DFT results

The reaction ZrBr* + F* + SiBr4(g) → ZrBr2* + SiFBr3(g) at the added Zr atom (originally bonded to 6 F) on β-ZrF4(100) carrying one extra ZrF4 formula unit (1.54 nm² cell) was studied in HSE06-D3(BJ)//r2SCAN+rVV10 (remark: not checked against measurements), where its reaction energy of ligand uptake equals -0.16 eV. The reaction Zr(OH)2* + F* + H2O(g) → Zr(OH)3* + HF(g) at the added Zr atom (originally bonded to 6 F) on β-ZrF4(100) with one added ZrF4 unit (1.54 nm² cell) was studied in r2SCAN+rVV10 (remark: not checked against measurements), where its reaction energy of ligand uptake equals 0.28 eV. Within ωB97M-V//r2SCAN+rVV10, the reaction Sn(OiPr)* + iPrOH(g) → Sn(OiPr)2* + H* (on O) at a top Sn atom (originally bonded to 5 O) on bare rutile-phase SnO2(110) slab (1.29 nm² cell) (remark: not checked against measurements; a state may be metastable; sensitive to the slab's thickness) is found to have a reaction energy of ligand uptake of -0.16 eV. Within rev-vdW-DF2//r2SCAN+rVV10, the reaction Zr(CH3)* + F* + CH4(g) → Zr(CH3)2* + HF(g) at a top Zr atom (originally bonded to 6 F; already out on the surface, 6.4 Å from its lattice site) on fluorinated monoclinic ZrO2(-111) surface at a F coverage of 18.0 nm⁻² (in a rebuilt form of the surface, 1.33 nm² cell) (remark: not checked against measurements; includes a rearrangement of the surface; the surface has many rebuilt forms, and lower ones may exist; the surface is metastable, as it has a lower form) is found to have a reaction energy of ligand uptake of 2.45 eV. The reaction Al(SCH3)2* + F* + CH3SH(g) → Al(SCH3)3* + HF(g) at a top Al atom (originally bonded to 6 F) on 6-fold site of α-AlF3(01-12) (1.92 nm² cell) was studied in HSE06-D3(BJ)//r2SCAN+rVV10 (remark: not checked against measurements; a state may be metastable), where its reaction energy of ligand uptake equals 1.68 eV. Within HSE06-D3(BJ)//r2SCAN+rVV10, the reaction Hf* + F* + H2O(g) → Hf(OH)* + HF(g) at a top Hf atom (originally bonded to 6 F) on (100) HfF4 surface (1.52 nm² cell) (remark: not checked against measurements) is found to have a reaction energy of ligand uptake of 0.15 eV. The reaction CuCl(NH3)* + NH3(g) → CuCl(NH3)2* at a top Cu atom (originally bonded to 1 O) on bare Cu2O(111) (1.24 nm² cell) was studied in HSE06-D3(BJ)//r2SCAN+rVV10 (remark: not checked against measurements; a state may be metastable; another spin state is close in energy; its electronic state is in doubt), where its reaction energy of ligand uptake equals -1.03 eV. Within ωB97M-V//r2SCAN+rVV10, the reaction Ca* + F* + Ga(NMe2)3(g) → Ca(NMe2)* + GaF(NMe2)2(g) at a top Ca atom (originally bonded to 7 F) on (111) CaF2 surface (1.52 nm² cell) (remark: not checked against measurements) is found to have a reaction energy of ligand uptake of 1.52 eV. The reaction Pb* + pyridine(g) → Pb(py)* (py = pyridine) at a top Pb atom (originally bonded to 7 F) on PbF2 (β polymorph), (111) surface (1.35 nm² cell) was studied in RPBE//r2SCAN+rVV10 (remark: not checked against measurements), where its reaction energy of ligand uptake equals 0.12 eV. The reaction Sn(C2H5)* + F* + C2H6(g) → Sn(C2H5)2* + HF(g) at a top Sn atom (originally bonded to 6 F) on (001) SnF4 surface (1.65 nm² cell) was studied in RPBE//r2SCAN+rVV10 (remark: not checked against measurements; a state may be metastable), where its reaction energy of ligand uptake equals 2.32 eV. Within ωB97M-V//r2SCAN+rVV10, the reaction Al(NMe2)2* + F* + Ga(NMe2)3(g) → Al(NMe2)3* + GaF(NMe2)2(g) at a top Al atom (originally bonded to 3 F and 3 O) on F-terminated α-Al2O3(0001) (10.2 F/nm²) (in a rebuilt form of the surface, 1.37 nm² cell) (remark: not checked against measurements; a state may be metastable; the surface has many rebuilt forms, and lower ones may exist) is found to have a reaction energy of ligand uptake of 0.80 eV. The reaction Y* + F* + SiBr4(g) → YBr* + SiFBr3(g) at a top Y atom (originally bonded to 8 F) on (010) YF3 surface (1.66 nm² cell) was studied in rev-vdW-DF2//r2SCAN+rVV10 (remark: not checked against measurements), where its reaction energy of ligand uptake equals -0.33 eV. The reaction Ga(NH2)* + Cl* + NH3(g) → Ga(NH2)2* + HCl(g) at a top Ga atom (originally bonded to 3 N and 2 Cl) on (0001) surface of GaN with an Cl : top-Ga ratio of 3 : 4 (1.05 nm² cell) was studied in RPBE//r2SCAN+rVV10 (remark: not checked against measurements; a state may be metastable; the polar slab has an unscreened field), where its reaction energy of ligand uptake equals 0.62 eV. The reaction TiH* + F* + H2(g) → TiH2* + HF(g) at a top Ti atom (originally bonded to 4 O and 2 F) on fluorinated anatase TiO2(101) with an F coverage of 10.3 nm⁻² (1.16 nm² cell) was studied in r2SCAN+rVV10 (remark: not checked against measurements; a state may be metastable), where its reaction energy of ligand uptake equals 1.71 eV. The reaction Mg* + F* + iPrOH(g) → Mg(OiPr)* + HF(g) at a top Mg atom (originally bonded to 5 F) on (110) MgF2 surface (1.58 nm² cell) was studied in RPBE//r2SCAN+rVV10 (remark: not checked against measurements), where its reaction energy of ligand uptake equals 1.13 eV. Within rev-vdW-DF2//r2SCAN+rVV10, the reaction Pd(N2H4)* + N2H4(g) → Pd(N2H4)2* at a top Pd atom (originally bonded to 4 Cl) on (110) facet of α-PdCl2 (1.55 nm² cell) (remark: not checked against measurements) is found to have a reaction energy of ligand uptake of -1.83 eV. The reaction CoCl2* + PMe3(g) → CoCl2(PMe3)* at a top Co atom (originally bonded to 5 O) on (100)-oriented CoO with a clean surface (1.42 nm² cell) was studied in r2SCAN+rVV10 (remark: not checked against measurements; includes a rearrangement of the surface), where its reaction energy of ligand uptake equals -1.46 eV. The reaction Y(SCH3)2* + CH3SH(g) → Y(SCH3)3* + H* (on O) at a top Y atom (originally bonded to 5 O) on adsorbate-free Y2O3(111) (bixbyite) (1.94 nm² cell) was studied in ωB97M-V//r2SCAN+rVV10 (remark: not checked against measurements; a state may be metastable), where its reaction energy of ligand uptake equals -1.62 eV. The reaction Ga(OiPr)* + F* + iPrOH(g) → Ga(OiPr)2* + HF(g) at a top Ga atom (originally bonded to 5 F) on fivefold site of GaF3(01-12) (2.01 nm² cell) was studied in HSE06-D3(BJ)//r2SCAN+rVV10 (remark: not checked against measurements; a state may be metastable), where its reaction energy of ligand uptake equals 0.53 eV. Within rev-vdW-DF2//r2SCAN+rVV10, the reaction Co(NMe2)* + Cl* + HNMe2(g) → Co(NMe2)2* + HCl(g) at the added Co atom (originally bonded to 4 Cl) on CoCl2(10-14) with one added CoCl2 unit (1.49 nm² cell) (remark: not checked against measurements; its electronic state is in doubt) is found to have a reaction energy of ligand uptake of 0.20 eV. The reaction Si(acac)3* + Hacac(g) → Si(acac)4* + H* (on O) at a top Si atom (originally bonded to 4 O) on amorphous SiO2 with 1.4 free OH per nm² (1.45 nm² cell) was studied in ωB97M-V//r2SCAN+rVV10 (remark: not checked against measurements; a state may be metastable; another Si also takes a fifth neighbour, which the equation doesn't show; crowded by its periodic images; one patch of a glass that a learned potential made; the site is in a strained three-membered ring; the surface is metastable, as it has a lower form), where its reaction energy of ligand uptake equals -0.81 eV. The reaction Hf* + Cl* + CF3COOH(g) → Hf(CF3COO)* + HCl(g) at a top Hf atom (originally bonded to 4 O and 3 Cl) on chlorinated monoclinic HfO2(-111), with 9.2 Cl per nm² (1.31 nm² cell) was studied in r2SCAN+rVV10 (remark: not checked against measurements; includes the strain of a crowded layer; may include a rearrangement of the surface), where its reaction energy of ligand uptake equals -0.79 eV. Within rev-vdW-DF2//r2SCAN+rVV10, the reaction Ca(HCOO)* + HCOOH(g) → Ca(HCOO)2* + H* (on O) at a top Ca atom (originally bonded to 5 O) on (100)-oriented CaO with a clean surface (1.37 nm² cell) (remark: not checked against measurements; a state may be metastable) is found to have a reaction energy of ligand uptake of -1.76 eV. Within r2SCAN+rVV10, the reaction In(NH2)* + F* + NH3(g) → In(NH2)2* + HF(g) at a top In atom (originally bonded to 3 O and 3 F) on F-covered bixbyite In2O3(111) with 3.4 F atoms per nm² (1.78 nm² cell) (remark: not checked against measurements) is found to have a reaction energy of ligand uptake of 0.84 eV.